Calculated properties

* CoMg₄Sn (Immm, #71): r²SCAN formation energy -0.05 eV per atom